Simulation summary

r2SCAN+rVV10 with HSE06 band edges predicts that the tetragonal MoB(001)/cubic AgSbF₆(100) interface (remark: this method failed a lab check: a barrier's change between two metals on one substrate) has a barrier height ΦBn of 0.234 eV and a barrier height ΦBp of 3.10 eV.